With DD-PBE0 on HSE06 geometries, we obtain for the Ca_Y-Zr_Y associate in cubic yttria in Ia-3 (charge -1, spin 1/2, on the Y site with 6 O at a mean 2.28 Å and the Y site with 6 O at a mean 2.28 Å, about C1 symmetry, nucleus: Y with 6 O at 2.27 to 2.33 Å, 3.82 Å from the atom with the most spin) (remark: hardly checked against measurements for such a metal; the orbital term is left out, and may be large; the isotropic part lacks core polarization) an isotropic hyperfine constant a of yttrium-89 of -18.1 MHz and an Y-89 axial HFCC b (A∥ = a_iso + 2b) of -1.20 MHz.